Simulation summary

According to HSE06 hybrid DFT, Ag_i in wurtzite GaN (space group P63mc, No. 186) (charge +2, spin 1/2, about Cs symmetry, nucleus: Ga with 4 N at 1.90 to 2.01 Å and 1 Ag at 2.57 Å, 2.01 Å from the atom with the most spin, mean of 2 alike) has an e²qQ/h for ⁶⁹Ga of -30.3 MHz, an EFG asymmetry parameter η of 0.76, a site spin magnetisation (Voronoi-cell integration) of -0.007 electrons, a PAW-sphere s spin population of the atom of -0.004 electrons, a l = 1 component of the spin population in the atom's PAW sphere of -0.010 electrons and a d-orbital spin population in the atom's PAW sphere of 0.006 electrons.